Calculated properties

GGA-PBEsol gives rutile TiO2 with 2 Ti replaced by Al and 1 oxygen vacancy in a supercell of 16 formula units (lowest arrangement found, (110) film strained 50% of the way to the lattice of SnO2, space group Cm, the ideal rutile cell's axes a ≤ b, single domain at 0 K and fixed strain) (remark: the same calculation in r2SCAN+rVV10 missed its lab check; the rutile cell can't hold a distortion that may lower it; for one orientation of the dopants; the cell is polar, so this may be a frozen ferroelectric's response; undoped rutile TiO2 comes out much too soft) an out-of-plane dielectric constant between fields of ±1 MV/cm of 42.3, a P_ind normal to the film (E = 1 MV/cm, stiffer sense) of 3.64 μC/cm2 and an energy-storage density W at 1 MV/cm normal to the film in the stiffer sense of 1.81 J/cm³.
rev-vdW-DF2//r2SCAN+rVV10 gives the reaction Al(OCH3)* + CH3OH(g) → Al(OCH3)2* + H* (on O) at a top Al atom (originally bonded to 3 O) on clean surface of amorphous Al2O3 (1.11 nm² cell) (remark: not checked against measurements; one patch of a glass that a learned potential made) a ΔE_uptake of the ligand of -2.36 eV.